DFT results

optB86b-vdW on r²SCAN geometries run on orthorhombic IrSi (iridium silicide) (space group Pnma), vacancy-mediated Hf diffusion, substitutional on the Ir site, paired with an Ir vacancy, b < a < c setting (remark: not checked against measurements) finished: impurity–vacancy binding energy (positive if attractive) = 0.36 eV
RPBE on r²SCAN geometries run on orthorhombic RhSi (rhodium silicide) (space group Pnma), vacancy-mediated Pt diffusion, substitutional on the Rh site, paired with a Rh vacancy, b < a < c setting (remark: not checked against measurements) finished: impurity–vacancy binding energy (positive if attractive) = 0.18 eV
optB86b-vdW on r²SCAN geometries run on trigonal intermetallic Ni₂Al₃ (space group P-3m1), vacancy-mediated La diffusion, on the Ni sublattice, in a pair with one Ni vacancy (remark: not checked against measurements; the host rearranges differently round the pair and the lone vacancy; in the lowest pair an atom of Al has filled the Ni vacancy and left its own site empty) finished: impurity–vacancy binding energy (positive if attractive) = 1.09 eV
r²SCAN run on cubic NiSi₂ (nickel silicide) (space group Fm-3m), vacancy-mediated Ag diffusion, on the Si sublattice, in a pair with one Si vacancy (remark: not checked against measurements) finished: impurity–vacancy binding energy (positive if attractive) = -0.20 eV
PBEsol on r²SCAN geometries run on PtAl2 (space group Fm-3m), Be migration by the vacancy mechanism, on Al's site, paired with a vacancy of Al (remark: not checked against measurements) finished: impurity–vacancy binding energy (positive if attractive) = 0.00 eV
r²SCAN run on RuSi (space group Pm-3m), Hf migration by the vacancy mechanism, on Si's site, paired with a vacancy of Si (remark: not checked against measurements) finished: impurity–vacancy binding energy (positive if attractive) = 0.10 eV
r²SCAN run on Pd2Si (space group P-62m), Bi migration by the vacancy mechanism, on Pd's site, paired with a vacancy of Pd (remark: not checked against measurements; the host rearranges differently round the pair and the lone vacancy) finished: impurity–vacancy binding energy (positive if attractive) = 0.53 eV
PBEsol on r²SCAN geometries run on trigonal Ta₂C (tantalum carbide) (space group P-3m1), vacancy-mediated Au diffusion, on the Ta sublattice, in a pair with one Ta vacancy (remark: not checked against measurements) finished: impurity–vacancy binding energy (positive if attractive) = 0.96 eV
optB86b-vdW on r²SCAN geometries run on tetragonal Ti₂CN (space group I4₁/amd), vacancy-mediated Zr diffusion, alloy with ordered site occupancy, diffusing atom at a Ti lattice site, forming a pair with a missing Ti atom (remark: not checked against measurements) finished: impurity–vacancy binding energy (positive if attractive) = 0.14 eV
RPBE on r²SCAN geometries run on HfN (space group Fm-3m), Cd migration by the vacancy mechanism, on Hf's site, paired with a vacancy of Hf (remark: not checked against measurements) finished: impurity–vacancy binding energy (positive if attractive) = 0.04 eV
r²SCAN run on ZrSi2 (space group Cmcm), Sb migration by the vacancy mechanism, on Si's site, paired with a vacancy of Si, axes c < a < b (remark: not checked against measurements) finished: impurity–vacancy binding energy (positive if attractive) = 0.21 eV
r²SCAN run on Nb2N (space group P-31m), Pd migration by the vacancy mechanism, on Nb's site, paired with a vacancy of Nb (remark: not checked against measurements) finished: impurity–vacancy binding energy (positive if attractive) = 0.23 eV
RPBE on r²SCAN geometries run on cubic intermetallic OsAl (space group Pm-3m), vacancy-mediated Fe diffusion, on the Al sublattice, in a pair with one Al vacancy (remark: not checked against measurements; in the lowest pair an atom of Os has filled the Al vacancy and left its own site empty) finished: impurity–vacancy binding energy (positive if attractive) = 0.02 eV
r²SCAN run on IrAl (space group Pm-3m), Cu migration by the vacancy mechanism, on Al's site, paired with a vacancy of Al (remark: not checked against measurements; the ideal crystal is unstable in this method; may not be converged with the cell's size) finished: impurity–vacancy binding energy (positive if attractive) = -0.27 eV
RPBE on r²SCAN geometries run on hexagonal TaB₂ (tantalum boride) (space group P6/mmm), vacancy-mediated Cd diffusion, on the Ta sublattice, in a pair with one Ta vacancy (remark: not checked against measurements; a structure wasn't relaxed in its final electronic state) finished: impurity–vacancy binding energy (positive if attractive) = 0.04 eV
r²SCAN run on cubic intermetallic RhAl (space group Pm-3m), vacancy-mediated Sb diffusion, from substitutional Sb on the Rh sublattice plus an Rh vacancy, the most stable pair having Sb on an Al site (remark: not checked against measurements; may not be converged with the cell's size; the host rearranges differently round the pair and the lone vacancy) finished: impurity–vacancy binding energy (positive if attractive) = 0.43 eV